Calculated properties

With LDA on r2SCAN+rVV10 geometries, we obtain for a shorted capacitor of wurtzite Al0.67Sc0.33N (0001) between W(110) electrodes (8 cation planes thick, ordered alloy with zigzag chains of the rarer cation, bcc W strained to fit the film, abrupt single-domain model, with 2/3 N added for each outermost cation at its top interface, polarized away from the top interface) (remark: not checked against measurements; an electrode reconstructed; includes any change in the interface's reconstruction) an energy relative to the stoichiometric interface (N2 reference at 0 K, uncorrected) of -1.01 eV per N added.